First-principles data

RbBa2Nb3O10 (space group Cmcm)
functional: DFT (r2SCAN)
total magnetic moment per atom: 0.0 μB/atom

RuIr3B (space group P3m1)
functional: DFT (PBEsol)
total magnetic moment per atom: 0.0 μB/atom

MgCO3 (space group #155)
functional: DFT (r2SCAN)
total magnetic moment per atom: 0.0 μB/atom

NaLiBa2Sb2 (space group Pmma)
functional: r2SCAN+rVV10
total magnetic moment per atom: 0.0 μB/atom

Mo3O12B2 (space group #8)
functional: DFT (r2SCAN)
total magnetic moment per atom: 0.0 μB/atom

V2ThK2O8 (space group #166)
functional: DFT (PBEsol)
total magnetic moment per atom: 0.0 μB/atom

CuPt2B (space group #160)
functional: DFT (r2SCAN)
total magnetic moment per atom: 0.0 μB/atom

MnGa2Se4 (space group I-4)
functional: r2SCAN+rVV10
total magnetic moment per atom: 0.0 μB/atom

ThK2Cs3P3 (space group #12)
functional: DFT (r2SCAN)
total magnetic moment per atom: 0.0 μB/atom

Tl3BH4Cl2 (space group #156)
functional: vdW-DF-cx
total magnetic moment per atom: 0.0 μB/atom

Bi2CsBr7 (space group #2)
functional: r2SCAN+rVV10
total magnetic moment per atom: 0.0 μB/atom

Pt3PdLi4H4 (space group #123)
functional: vdW-DF-cx
total magnetic moment per atom: 0.0 μB/atom